First-principles data

LAK run on YbPd4Pt (Cmmm) (remark: doubtful: it includes the strain energy of another functional's geometry) finished: energy of mixing ΔE_mix (reference states: YbPt5 and YbPd5, both in space group P6/mmm) = -18.17 meV atom⁻¹